Calculated properties

SrMoF6 (P312) / DFT-PBEsol / enthalpy of formation -2.98 eV atom⁻¹
Sr2CuZnO4 (P4/mmm), +2% biaxial strain in the (001) plane / r2SCAN+D4 / average DOS within approximately ±0.2 eV of the Fermi level 0.092 states/eV per atom / strain energy 8.148 meV per atom / avg. in-plane stress (+ = tension) 3.995 GPa
LaMgPtGe2 (I-4m2) / optB88-vdW / cell volume per atom 20.5 Å³ per atom
SrAgAsO4 (Cmcm) / r2SCAN+D3(BJ) (remark: without LO-TO splitting) / highest Γ-point phonon frequency 841 cm^-1